{"formula": "4H-SiC", "case": "Si vacancy neighboring an interstitial F atom, 4H crystal, hexagonal (h) silicon lattice site, Q = 0, electron spin 3/2, roughly Cs defect geometry", "xc": "PBEsol on HSE06 geometries", "remark": "a state with opposed spins is lower; not HSE06's ground state", "net spin on all the C atoms [electrons]": 2.60, "net spin on all the F atoms [electrons]": 0.14, "net spin on all the Si atoms [electrons]": 0.26}